gaseous Sr(allyl)2, name: bis(allyl)strontium / ωB97M-V//ωB97X-D3(BJ) / Sr 5s share of the extra electron's orbital in the relaxed anion 62 % / share of the extra electron's orbital in the relaxed anion that lies outside the free atoms' occupied shells 33 % / root-mean-square radius of the extra electron's orbital in the relaxed anion 3.4 Å
gaseous Sr(allyl), name: (allyl)strontium / ωB97M-V//ωB97X-D3(BJ) / Sr 5s share of the extra electron's orbital in the relaxed anion 87 % / share of the extra electron's orbital in the relaxed anion that lies outside the free atoms' occupied shells 10 % / root-mean-square radius of the extra electron's orbital in the relaxed anion 3.1 Å